Calculations on La2NiGaSi2 [Imm2, orthorhombic] with r2SCAN yield a magnitude of the Ga quadrupole coupling constant of 8.40 MHz and a highest Ga NQR frequency of 4.34 MHz. With r2SCAN, we obtain for Pr3SiN3Se2 [R-3] an EFG tensor eigenvalue V_zz for Si of 1.28 ×10²¹ V/m² and a Si-site field-gradient asymmetry parameter of 0.77. With r2SCAN shifted to the HSE06 gap, we obtain for Sr2BiCu3O6 [P4/mmm, tetragonal] a theoretical absorption edge offset above E_g of 0.28 eV, a photon energy hν at the 10 per micron onset of direct absorption of 3.15 eV, a direct contribution to the absorption coefficient at 589 nm of 0.00 per μm and an ideal solar cell efficiency for a 0.5 μm thick absorber with direct absorption only of 9.0 %. With r2SCAN, we obtain for V2WMo [F-43m, cubic] a DOS at the Fermi level (SOC included) of 0.89 per eV per atom. With r2SCAN+U, we obtain for Ni2FeSnO6 [R3] a size of the spin moment per nickel atom with spin-orbit interaction included of 1.44 Bohr magnetons, a size of the spin moment per iron atom with spin-orbit interaction included of 3.97 Bohr magnetons and a net spin magnetisation including spin-orbit coupling of 2.00 μB per formula unit. With r2SCAN, we obtain for ScFeSi [I4/mmm, tetragonal] a total magnetic moment per atom of 0.69 μB per atom. Calculations on CdReO4F [C2/m] with r2SCAN yield an average atomic basin volume of cadmium from Bader analysis of 14.4 Å3, an average atomic basin volume of rhenium from Bader analysis of 11.8 Å3, an average atomic basin volume of oxygen from Bader analysis of 17.0 Å3 and an average atomic basin volume of fluorine from Bader analysis of 16.2 Å3. With r2SCAN, we obtain for Y2PdCu2 [C2/m, monoclinic] a bandwidth of hyperbolic dispersion of 0.00 eV and a mean interband ε″ (800–2500 nm) of 40. With r2SCAN, we obtain for Sc2Zr [R32, rhombohedral] a nearest-neighbour bond length d(Sc–Zr) of 3.19 Å and a smallest scandium–scandium separation d_min of 3.22 Å. With r2SCAN, we obtain for Co4Pt5 [I4/mmm, tetragonal] a R(450 nm) of 67 %, a R(550 nm) of 70 %, a R(633 nm) of 72 % and a R(650 nm) of 72 %. With r2SCAN, we obtain for Mg3CuGa3Ge2 [P-62m] a cell volume per atom of 17.4 Å^3/atom. With r2SCAN, we obtain for LaYAl6 [R3m, rhombohedral] an electron occupation of the 5d subshell per lanthanum atom of 2.7, an occupied La 5d band centre relative to E_F of -2.11 eV, an electron occupation of the 4f subshell per lanthanum atom of 0.1, an occupied La 4f band centre relative to E_F of -1.36 eV, an electron occupation of the 4d subshell per yttrium atom of 2.4 and an occupied Y 4d band centre relative to E_F of -1.97 eV. Calculations on Y2CoRhGa [Imm2, orthorhombic] with r2SCAN yield a μ_0M_s of 0.13 T and a spin polarisation at the Fermi level of 11 %. With r2SCAN+rVV10, we obtain for C5H7N3O3 [P2_1/c, monoclinic] a theoretical E_g of 2.26 eV. Calculations on Rh2VSi [Cmcm] with r2SCAN yield a Rh 4d partial density of states at the Fermi level per eV per Rh atom of 0.48, a V 3d partial density of states at the Fermi level per eV per V atom of 1.23 and a Si 3p partial density of states at the Fermi level per eV per Si atom of 0.16. With r2SCAN, we obtain for Ca2IrPd3Sn4 [P-4m2, tetragonal] a R(450 nm) of 47 %, a R(550 nm) of 61 %, a R(633 nm) of 67 % and a R(650 nm) of 67 %. Calculations on Ca2Rh2Ga3Sn [Cm, monoclinic] with r2SCAN (remark: metallic, and in good metals electrons carry most of the heat) yield a B/G of 1.99, a longitudinal sound velocity of 4.15 km s⁻¹, a speed of sound (transverse waves) of 2.28 km s⁻¹, a mean sound velocity v_m of 2.54 km s⁻¹, a characteristic Debye temperature Θ of 279 K and a κ_min of 0.66 W/(m·K). With r2SCAN, we obtain for Pu3Pd4 [R-3, rhombohedral] a magnetic moment at the Pu site of 4.87 Bohr magnetons. Calculations on Ba4IrAg3 [Pm, monoclinic] with r2SCAN yield a bandgap calculated with spin–orbit coupling (SOC) of 0.00 eV. With r2SCAN, we obtain for Li4Y3ScS8 [R-3m, rhombohedral] a hole effective mass in the ab plane of 2.1 m_0 and a hole effective mass along [001] of 0.46 m_0. Calculations on Hf3Ni4Bi4 [I-42m, tetragonal] with r2SCAN yield a formation energy of -0.36 eV per atom. Calculations on Cs2AgAuH6 [I4/mmm, tetragonal] with r2SCAN yield an electron occupation of the 5p subshell per cesium atom of 6.0, a centre of gravity of the occupied Cs 5p states with respect to the top of the valence band of -7.90 eV, an electron occupation of the 4d subshell per silver atom of 9.8, a centre of gravity of the occupied Ag 4d states with respect to the top of the valence band of -2.82 eV, an electron occupation of the 5d subshell per gold atom of 9.5 and a centre of gravity of the occupied Au 5d states with respect to the top of the valence band of -4.09 eV. Calculations on K2Ni2NpS4 [C2/m, monoclinic] with r2SCAN yield a hull distance of 22 meV/atom, a cohesive energy of 4.31 eV per atom, a density ρ of 4.74 g/cm^3 and a ΔH_f (incl. SOC) of -1.286 eV per atom. Calculations on BiMo2F11 [Ibam, orthorhombic] with r2SCAN+U yield an electron DOS effective mass of 6.6 m_0, a conduction band effective density of states N_c at 300 K of 4.2e+20 cm⁻³, a ΔE to next CB (same spin) of 0.00 eV, a hole effective mass of 7.4 m_0, a hole DOS effective mass of 7.0 m_0 and a valence-band effective DOS at 300 K of 4.6e+20 cm⁻³.